Calculated properties

With PBE0-D3(BJ), we obtain for the gas-phase reaction BH2(vinyl) → BH2 + vinyl a B-C bond length to the leaving ligand in the reactant of 1.534 Å, a sum of Wiberg-Mayer bond orders to the leaving ligand of 1.11, a relaxed force constant of the cleaved bond, before cleavage of 435 N/m, a q_Bader(leaving ligand) in the reactant of -0.66 e and a non-ZPE-corrected dissociation energy to fragments in their unrelaxed geometries of 530 kJ mol⁻¹.

Calculations on the gas-phase reaction B(iPr)3 → B(iPr)2 + iPr with PBE0-D3(BJ) yield a B-C bond length to the leaving ligand in the reactant of 1.580 Å, a sum of Wiberg-Mayer bond orders to the leaving ligand of 0.97, a relaxed force constant of the cleaved bond, before cleavage of 348 N/m, a q_Bader(leaving ligand) in the reactant of -0.65 e and a non-ZPE-corrected dissociation energy to fragments in their unrelaxed geometries of 450 kJ mol⁻¹.

With PBE0-D3(BJ), we obtain for the gas-phase reaction BMe2Br → BMeBr + Me a B-C bond length to the leaving ligand in the reactant of 1.555 Å, a sum of Wiberg-Mayer bond orders to the leaving ligand of 1.05, a relaxed force constant of the cleaved bond, before cleavage of 384 N/m, a q_Bader(leaving ligand) in the reactant of -0.65 e and a non-ZPE-corrected dissociation energy to fragments in their unrelaxed geometries of 489 kJ mol⁻¹.